Calculated properties

orthorhombic ordered Cd0.8Zn0.2S (#44), (100) surface, thickness t = 8.1 Å | DFT (PBEsol) | calculated band gap: 1.78 eV
trigonal BaBAsO5 (#152), neutral interstitial boron, supercell size: 24 atoms | DFT (r2SCAN) | net μ_spin per cell: 1 μB | largest atomic spin magnetic moment: 0.157 μB
rhombohedral RhPt3Al4 (#146), iridium on the platinum site, 1 out of 12 | DFT (r2SCAN) | cell length a: 6.865 Å | c-axis lattice parameter: 8.412 Å | average distance from the dopant site to its 13 nearest neighbors: 2.771 Å | volume change per atom: -0.207 %
Nb4AuSiC2 (P-6m2) | BEEF-vdW | near-Fermi-level density of states (DOS, window half-width ≈ 0.2 eV): 0.558 states/eV per atom